We ran transition-state theory on HSE06-D3(BJ)//r2SCAN+rVV10 on the reaction O-H* + HfI4 → O-HfI3* + HI at a full inhibitor layer of butylphosphonic acid (bound by BuPO3H2 + OH* → PC4H10O3* + H2O; 3.3 per nm²), less one molecule per cell, on non-crystalline HfO₂ with 6.7 surface OH groups per square nanometer (1.19 nm² cell, gas at 10 Pa) (remark: not checked against measurements; from a constrained structure, not a true saddle; one patch of a glass that a learned potential made; the products lie above the transition state; with estimated vibrations) and found that its log10 k_fwd (k_fwd in s⁻¹, adsorbed reactant) at 250 °C is 3.0.
We ran r2SCAN on r2SCAN+rVV10 geometries on an O atom (in CO; bonded to C, and to W of the surface) of reacted tricarbonyl(1,3-cyclohexadiene)ruthenium (split into C8H8O2Ru (on W) and CO (on W)) on adsorbate-free W (110) facet (coverage 0.88 per nm²) (remark: other products may be lower) and found that its ground-state Bader charge of O is -1.17 e, its Bader charge on O in the core-hole state, including the charge of the hole is -0.77 e and its ΔN_Bader of the adsorbate (core-hole state minus ground state, overestimates charge transfer) is 0.89.
When splitting of SiI₂CH₂CHCH₂* into CH₂CHCH₂* + SiI₂* on the mixed cobalt/silicon-terminated CoSi(100) surface is calculated with harmonic transition-state theory on rev-vdW-DF2 (remark: this method missed its lab check on barriers; close to its periodic image, so may depend on the cell's size), the log10 kb (s⁻¹ per site, unit coverages) at 300 °C is 3.1.
When LuNi₂Si₂ (space group I4/mmm) (r2SCAN structure) is calculated with LAK, the ρ₀λ product along a (constant mean free path approximation) is 11.4 ×10⁻¹⁶ Ω m², the (ρ₀λ)_c, constant mean free path is 7.58 ×10⁻¹⁶ Ω m² and the ρ×λ figure of merit (constant mean free path, from the isotropic average of the conductivity tensor) is 9.78 ×10⁻¹⁶ Ω m².
When interstitial oxygen (Oᵢ) diffusion in Ag (space group Fm-3m) (at the highest saddle for diffusion in three dimensions, O next to 4 Ag) is calculated with r2SCAN, the vibrational quantum of O for the lower of two modes orthogonal to the reaction coordinate (rigid host) is 54 meV and the higher vibrational energy ħω of O perpendicular to the migration path (host atoms fixed) is 54 meV.
When amorphous Ta2N is calculated with r2SCAN (remark: not checked against measurements; a learned potential made the glass), the density is 14.87 g/cm³ and the rough bulk modulus is 240 GPa.
We ran r2SCAN on Sc-doped tetragonal (P42/nmc) Hf₀.₅Zr₀.₅O₂ with Sc on 6.25% of cation sites and compensating vacancies on 1.56% of O sites (clamped to the polar phase's (001) plane at -3% biaxial strain, in its own lowest orientation, one quasi-random Hf15Zr15Sc2O63 cell) (remark: not checked against measurements) and found that its smallest pseudocubic lattice constant is 4.899 Å, its intermediate-length cell edge in the pseudocubic setting is 5.099 Å and its longest pseudocubic lattice parameter is 5.233 Å.
We ran rev-vdW-DF2//r2SCAN+rVV10 on the reaction [C5H7O2]* + Zr(NMe2)4 → NMe2* + [C5H7O2]Zr(NMe2)3* (Zr(NMe2)4 = tetrakis(dimethylamido)zirconium) at a full inhibitor layer of acetylacetone (enol) (bound by Hacac → C5H7O2* + ½ H2; 2.7 per nm²) on bare Cu(111) (1.48 nm² cell) (remark: not checked against measurements; from a constrained structure, not a true saddle) and found that its saddle-point energy relative to the isolated reactants is -0.12 eV and its activation barrier from the adsorbed state is 0.49 eV.
When wurtzite Al0.67Sc0.33N with Zn on 2.08% of the cation sites and Si on 2.08% of the cation sites (stress-free, one quasi-random Al30Sc16SiZnN48 cell, single domain) is calculated with r2SCAN+rVV10 (remark: not checked against measurements), the stress-form piezoelectric constant (e33) is 2.54 C/m2, the stress-form piezoelectric constant (e31) is -0.73 C/m2, the stress-form piezoelectric constant (e15) is -0.25 C/m2 and the e31,f is -2.34 C/m2.
We ran PBE0-D3(BJ) on the gas-phase reaction Ca(iPr-fmd)2 → Ca(iPr-fmd) + iPr-fmd (iPr-fmd: N,N'-diisopropylformamidinato) and found that its R(Ca-N_LG) in the reactant, LG = leaving group is 2.326 Å, its Σ(Wiberg-Mayer bond orders) to the leaving ligand is 0.38, its q_Bader(leaving ligand) in the reactant is -0.80 e and its electronic dissociation energy to unrelaxed fragments is 442 kJ/mol.
When an O atom (bonded to 2 In and 2 Zn; 3.48 Å from the defect) at an O vacancy holding one H (charge +1; as H on metal; the missing O was bonded to 1 In, 2 Ga and 1 Zn; nearest metals Ga at 2.0 Å, Ga at 2.0 Å, Zn at 2.1 Å, In at 2.4 Å and Zn at 3.7 Å) in InGaZnO₄ (amorphous, low density, 5.24 g/cm³) is calculated with LAK on r2SCAN geometries (remark: such values missed their lab check; a learned potential made the glass; the structure isn't a minimum in HSE06), the ¹⁷O quadrupole coupling constant (C_Q) is -3.44 MHz.
When the reaction IrO(MeCp)* → Ir(MeCp)* + O* on Ir(111) is calculated with rev-vdW-DF2, the dTS(Ir-O), breaking bond is 2.43 Å, the ν_imag of the transition state (magnitude, slab frozen) is 255 cm⁻¹, the net Bader charge on the adsorbate in the activated complex is -0.29 e and the ΔZPE‡ (forward) is 0.01 eV.
We ran transition-state theory on r2SCAN-D4//PBE0-D3(BJ) on the gas-phase reaction Mo(EtCp)2H2 + NH3 → Mo(EtCp)H2(NH2) + EtCpH (remark: not checked against measurements; the saddle lies below the separated products; the barrier from the reactants' complex may be much higher) and found that its log10 of the pseudo-first-order rate constant in s⁻¹ at 100 Pa of co-reactant and 200 °C is -16.6, its log10 of the pseudo-first-order rate constant in s⁻¹ at 100 Pa of co-reactant and 300 °C is -13.3 and its log10 of the pseudo-first-order rate constant in s⁻¹ at 100 Pa of co-reactant and 400 °C is -11.0.
When the reaction Ru(C6H6)(chd)* → Ru(cyclo[CH2CHCHCHCHCH])(C6H6)* + H* on Ru(0001) precovered with 3.8 NH per nm² (1.59 nm² cell, chd: 1,3-cyclohexadiene) is calculated with optB88-vdW//rev-vdW-DF2 (remark: the same calculation in rev-vdW-DF2 missed its lab check on clean surfaces' barriers), the activation barrier relative to the adsorbed reactant is 1.03 eV and the difference in gas-referenced transition-state energy between the covered and clean surfaces (covered − clean) is 0.49 eV.
We ran PBEsol on perovskite SrTiO₃ with 4 Sr replaced by Ca in a supercell of 8 formula units (one quasi-random cell, (111) film at 0% biaxial strain, space group P1, pseudocubic axes a ≤ b ≤ c, single domain at 0 K and fixed strain) (remark: the same calculation in r2SCAN+rVV10 missed its lab check; the perovskite cell's tilts and polarity may come from its cation order; seems to include a switch that may be irreversible; the cell is polar, so this may be a frozen ferroelectric's response; r2SCAN+rVV10 missed a lab check of how strain shifts anatase's soft mode; omits the quantum motion that keeps real SrTiO3 non-polar) and found that its out-of-plane induced polarization at 1 MV/cm (softer sense) is 19.96 μC/cm2 and its out-of-plane energy storage density at 1 MV/cm (softer polarity) is 6.34 J/cm³.
We ran r2SCAN on Ti-doped rocksalt Al₀.₇₅Sc₀.₂₅N with Ti on 18.8% of cation sites and charge-compensating cation vacancies on 6.25% (stress-free, one quasi-random Al24Sc12Ti9N48 cell) (remark: not checked against measurements) and found that its lattice parameter a is 4.221 Å.
When the gas-phase dissociation SiH3(OPh) → SiH2(OPh) + H is calculated with PBE0-D3(BJ)//ωB97X-D3(BJ) (remark: not checked against measurements), the dissociation energy at 0 K is 3.72 eV.
When the aqueous cleavage of the Al-O bond of [Al(OH)3-OSi(OH)3]⁻ (a cluster model of a silicate of Al) by F⁻ (3 further explicit waters, etchant at 1 mol/L, a path on which the metal first binds the new group) is calculated with ωB97M-V/SMD//B3LYP-D4 (remark: this method missed its lab check; the change with temperature is unreliable; continuum solvation is poor at so high a charge; the metal has fewer neighbors than in many solids, so may react far more easily than its film; the metal may hold too few waters; ωB97M-V's barriers on metals are below measured ones; forms with a further bridge, which can be much lower, were left out), the Gibbs energy of activation at 80 °C taken as the largest increase from the reactants or any preceding minimum is 63.9 kJ/mol and the log10(k_Eyring/s⁻¹) per bond at 80 °C with 1 mol/L etchant is 3.4.
When aqueous [MoO(OH)5]²⁻ (octahedral, doublet) is calculated with ωB97M-V/SMD//B3LYP-D4 with 12 explicit outer waters, the mean sum of IAO partial charges on the outer water molecules is -0.71 e.
We ran ωB97M-V/SMD//B3LYP-D4 with no outer waters on [Cu(C₂H₇NO)₂(H₂O)₂]²⁺ in aqueous solution (octahedral, doublet, ligand bound by 2 alcohol OH and 2 amine N, protonated at coordinated alcohol O ×2; ligand, in any protonation state: ethanolamine) and found that its IAO charge on Cu is 1.38 e, its mean intrinsic atomic orbital charge per ethanolamine ligand is 0.25 e, its average IAO charge per water ligand is 0.06 e, its intrinsic atomic orbital (IAO) charge of the most positive hydrogen is 0.428 e and its net spin population (α − β) on Cu is 0.74.
We ran ωB97M-V/SMD//B3LYP-D4 on Ge-H bond cleavage in Ge(SiH₃)₃-H (SiGe cluster model) by aqueous OH⁻ (3 further explicit waters, etchant at 1 mol/L, direct path with no adduct) (remark: this method missed its lab check; ωB97M-V's barriers for Ge and SiGe are far above those from measured etch rates) and found that its Gibbs energy of activation at 25 °C taken as the largest increase from the reactants or any preceding minimum is 125.5 kJ/mol, its log10(k_Eyring/s⁻¹) per bond at 25 °C with 1 mol/L etchant is -9.2 and its log_10 of the second-order transition-state theory rate constant per bond in M⁻¹ s⁻¹ (25 °C, dilute limit) is -9.2.
We ran ωB97M-V//PBE0-D3(BJ) on the gas-phase reaction SiPh(OMe)3 + HF → SiF(OMe)3 + C6H6 (remark: not checked against measurements) and found that its ΔrH(298 K) is -143.3 kJ/mol, its G(products) − G(reactants) at 298 K and 1 bar is -145 kJ/mol, its G(products) − G(reactants) at 500 K and 1 bar is -148 kJ/mol and its G(products) − G(reactants) at 700 K and 1 bar is -150 kJ/mol.
We ran r2SCAN ΔSCF on the boron–arsenic complex (B_Si–As_Si) in α-quartz O₂Si (charge 0, atom: As with 4 O at 1.64 to 1.71 Å, part of the defect) (remark: such values missed their lab check) and found that its As 3d binding energy minus that of arsenic substituting for silicon in charge state +1 is -1.54 eV, its initial-state component of the As 3d XPS chemical shift, referenced to arsenic substituting for silicon in the +1 charge state is -1.52 eV and its core-hole screening contribution to the As 3d binding-energy shift with respect to substitutional As_Si with charge +1 is -0.02 eV.
When the reaction Zn-O + H2O → Zn-OH + H-O of one molecule with one Zn-O bond in Zn₂SiO₄ glass (at one 1.9 Å bond picked as typical, with the attacked Zn bonded to 4 O, and the leaving O to 1 Si and 2 Zn at angles of 113° and 119° to the bond, in the product) is calculated with r2SCAN+rVV10 (remark: a learned potential made the glass; other bonds change too; the attacked bond doesn't fully break), the interatomic distance from the attacked Zn center to the leaving-group O is 2.21 Å, the distance between the attacked Zn and the O of the molecule is 1.99 Å, the separation between the incoming molecule's O and the transferred H is 3.44 Å and the leaving O–transferred H separation is 1.05 Å.
We ran HSE06-D3(BJ)//r2SCAN+rVV10 with a ωB97M-V cluster correction on the reaction SiHCl3(g) → SiHCl2* + Cl* (dissociative adsorption) at the two atoms of one dimer (bare Si and bare Si) on Si(001)-2×1 with H background coverage around the reaction site and one C atom just beneath that site (2.36 nm² cell) (remark: r2SCAN+rVV10 missed its lab check on barriers) and found that its activation energy from the adsorbed state is 0.18 eV, its energy of the transition state above the separated reactants is -0.38 eV, its reverse barrier is 2.37 eV and its overall energy barrier (largest rise from any state to a later one) is 0.18 eV.
When CF₂O on Rh(211) is calculated with optB88-vdW//rev-vdW-DF2 (remark: the same calculation in rev-vdW-DF2 missed its lab check; some starts fell apart, so it may be short-lived), the E_ads (negative if bound) is -0.91 eV and the formation energy w.r.t. H₂O(g) + CH₄(g) + HF(g) + H₂(g) is 1.77 eV.
We ran RPBE on Al–Ta vacancy pair in Al₃Ta (space group I4/mmm) (D022 structure) (remark: the same calculation in r2SCAN missed its lab check on diffusion in compounds) and found that its effective energy of formation of the defect at 300 °C, stoichiometric crystal is 2.42 eV.
We ran optB88-vdW//rev-vdW-DF2 on the reaction CH3C(CH)N* → CH3C(C)N* + H* on Al/Ni-terminated NiAl(110) (remark: the same calculation in rev-vdW-DF2 missed its lab check) and found that its activation barrier relative to the adsorbed reactant is 1.05 eV.
When a substitutional palladium impurity at the silicon site (Pd_Si) in Si₂Ti (space group Fddd) (with a the shortest axis and c the longest) is calculated with RPBE (remark: not checked against measurements), the formation energy above that of the most favorable Pd site, at the Ti-rich extreme where the formation energy of a native defect falls to zero is 0.00 eV, the formation energy above that of the most favorable Pd site, at the Si-rich extreme where the formation energy of a native defect falls to zero is 3.82 eV and the formation energy above that of the most favorable Pd site, for chemical potentials at the middle of their allowed range is 1.30 eV.
When the reaction SiH2Cl2(g) → SiH2Cl* + Cl* (dissociative adsorption) at two top atoms that surface each other across a trough (bare Si and bare Si) on Si(110) surface with its remaining dangling bonds terminated by H (1.25 nm² cell) is calculated with rev-vdW-DF2//r2SCAN+rVV10 (remark: not checked against measurements), the precursor-state adsorption energy before reaction (negative = bound) is -0.30 eV and the E_rxn (product vs. separated reactants) is -2.35 eV.
When an H atom (neighbours Ga at 1.53 Å (which has 3 O); nearest O at 2.14 and 2.80 Å) at an O vacancy holding one H (charge -1; as H on metal; the missing O was bonded to 1 Ga and 2 Zn; nearest metals Zn at 1.6 Å, Ga at 1.6 Å, Zn at 2.2 Å, Zn at 2.6 Å and In at 3.3 Å) in amorphous mixed oxide of indium, gallium and zinc in the atomic proportions 2:1:1 is calculated with LAK on r2SCAN geometries (remark: such values missed their lab check, which had only other elements; a learned potential made the glass; the structure isn't a minimum in HSE06; it may ionize in a larger cell; metals trap two of the electrons, and in HSE06 such forms are almost never as stable as charge +1), the ²H quadrupole coupling constant C_Q is 0.083 MHz and the quadrupole asymmetry parameter η is 0.11.
When an isolated pair of neutral Cu and Ir atoms (lowest electronic state found, relative to the separate atoms) is calculated with scalar-relativistic LDA (remark: not checked against measurements; lacks spin-orbit coupling, which matters here), the energy relative to the separated atoms at R = 1.6 Å is 5.097 eV, the energy relative to the separated atoms at R = 1.8 Å is -0.650 eV, the energy relative to the separated atoms at R = 2 Å is -2.840 eV and the energy relative to the separated atoms at R = 2.2 Å is -3.355 eV.